Calculated properties

rev-vdW-DF2 run on solid Cu(C7H11N2)(C6H12) (C7H11N2 has SMILES CC([NH-])=CC1=NCCC1, C6H12 has SMILES C=CC(C)(C)C), molecules packed in space group P212121, Z(primitive) = 4 (remark: this method missed its lab check on differences between like compounds; probably too high, as the crystal has no thermal expansion or disorder) finished: molar entropy of sublimation at T = 298 K and p = 1 bar = 228 J/(mol K)